| Compound | Case | Method | Remark | Reaction energy of the ligand's uptake [eV] |
|---|---|---|---|---|
| fluorinated α-Al2O3(0001), θ(F) = 15.3 nm⁻² | reaction AlCl2* + F* + SiCl4(g) → AlCl3* + SiFCl3(g) at a top Al atom (originally bonded to 3 O and 3 F), 1.37 nm² supercell | rev-vdW-DF2//r²SCAN+rVV10 | not checked against measurements; a state may be metastable | 0.87 |
| α-AlF3(01-12) with one extra AlF3 formula unit | reaction Al(C2H5)2* + F* + C2H6(g) → Al(C2H5)3* + HF(g) at the added Al atom (originally bonded to 5 F), 1.92 nm² supercell | rev-vdW-DF2//r²SCAN+rVV10 | not checked against measurements; a state may be metastable | 2.85 |
| amorphous HfO2 with 6.7 F/nm² | reaction Hf(acac)2* + F* + Sn(acac)2(g) → Hf(acac)3* + SnF(acac)(g) at a top Hf atom (originally bonded to 5 F and 1 O), 1.19 nm² supercell | rev-vdW-DF2//r²SCAN+rVV10 | not checked against measurements; a state may be metastable; crowded by its periodic images; one patch of a glass that a learned potential made; the surface is metastable, as it has a lower form | -0.22 |
| amorphous HfF4 | reaction Hf(HCOO)3* + F* + HCOOH(g) → Hf(HCOO)4* + HF(g) at a top Hf atom (originally bonded to 6 F), 1.39 nm² cell | r²SCAN+rVV10 | not checked against measurements; one site of one small amorphous model | 0.03 |
| NiCl2(10-14) | reaction Ni(CH3CN)* + CH3CN(g) → Ni(CH3CN)2* at a top Ni atom (originally bonded to 5 Cl), 1.44 nm² supercell | ωB97M-V//r²SCAN+rVV10 | not checked against measurements | 0.14 |
| unmodified β-Ga2O3(010) surface | reaction Ga(acac)* + Hacac(g) → Ga(acac)2* + H* (on O) at a top Ga atom (originally bonded to 3 O), 1.37 nm² supercell | rev-vdW-DF2//r²SCAN+rVV10 | not checked against measurements; a state may be metastable; crowded by its periodic images; the surface is metastable, as it has a lower form | -2.48 |
| ZrF4 (β polymorph), (-111) surface | reaction Zr* + F* + CH3OH(g) → Zr(OCH3)* + HF(g) at a top Zr atom (originally bonded to 6 F), 1.80 nm² supercell | HSE06-D3(BJ)//r²SCAN+rVV10 | not checked against measurements | 0.05 |
| GaF3(01-12) surface at its five-coordinated site | reaction Ga* + F* + HNMe2(g) → Ga(NMe2)* + HF(g) at a top Ga atom (originally bonded to 5 F), 2.01 nm² supercell | rev-vdW-DF2//r²SCAN+rVV10 | not checked against measurements; a state may be metastable; a structure isn't fully relaxed; its electronic state is in doubt | 1.24 |
| fluorinated m-ZrO2(-111) with 18.0 F/nm² | reaction Zr(HCOO)2* + F* + HCOOH(g) → Zr(HCOO)3* + HF(g) at a top Zr atom (originally bonded to already come out onto the surface, 6.4 Å from its site, and has 6 F), reconstructed surface, 1.33 nm² cell | HSE06-D3(BJ)//r²SCAN+rVV10 | not checked against measurements; includes a rearrangement of the surface; the surface has many rebuilt forms, and lower ones may exist; the surface is metastable, as it has a lower form | 0.04 |
| SrF2(111) | reaction SrH* + F* + H2(g) → SrH2* + HF(g) at a top Sr atom (originally bonded to 7 F), 1.29 nm² cell | rev-vdW-DF2//r²SCAN+rVV10 | not checked against measurements | 2.46 |
| ZnF2(110) | reaction Zn* + F* + HCOOH(g) → Zn(HCOO)* + HF(g) at a top Zn atom (originally bonded to 5 F), 1.65 nm² supercell | HSE06-D3(BJ)//r²SCAN+rVV10 | not checked against measurements | -0.54 |
| β-ZrF4(100) with one added ZrF4 unit | reaction Zr(acac)* + F* + Hacac(g) → Zr(acac)2* + HF(g) at the added Zr atom (originally bonded to 6 F), 1.54 nm² cell | HSE06-D3(BJ)//r²SCAN+rVV10 | not checked against measurements | -0.61 |
| surface-fluorinated bixbyite In2O3(111) (F coverage: 3.4 atoms/nm²) | reaction In(OCH3)2* + F* + CH3OH(g) → In(OCH3)3* + HF(g) at a top In atom (originally bonded to 3 O and 3 F), 1.78 nm² supercell | RPBE//r²SCAN+rVV10 | not checked against measurements | 0.48 |
| fluorinated rutile SnO2(110), with 9.3 F per nm² | reaction Sn(hfac)2* + F* + Hhfac(g) → Sn(hfac)3* + HF(g) at a top Sn atom (originally bonded to 5 O and 1 F), 1.29 nm² cell | HSE06-D3(BJ)//r²SCAN+rVV10 | not checked against measurements; a state may be metastable; crowded by its periodic images; sensitive to the slab's thickness | 0.19 |
| fluorinated wurtzite ZnO (10-10) surface with an F coverage of 11.9 nm⁻² | reaction Zn(N2H4)* + N2H4(g) → Zn(N2H4)2* at a top Zn atom (originally bonded to 4 F and 1 O), 1.34 nm² supercell | r²SCAN+rVV10 | not checked against measurements; a state may be metastable; the surface is metastable, as it has a lower form | -1.68 |